We ran LDA on r²SCAN+rVV10 geometries on a free-standing (001) slab of antipolar orthorhombic (Pbca) HfO2 with 4 cation layers (pristine surface, indexed using lattice parameters 10.0, 5.2 and 5.0 Å) (remark: not checked against measurements; it may have no barrier to the lower form; only metastable) and found that its γ_surf (mean of both faces) is 2.02 J m-2, its energy with respect to the bulk monoclinic (P21/c) phase is 849.2 meV per cation and its abs. face-to-face vacuum-level offset is 0.00 eV.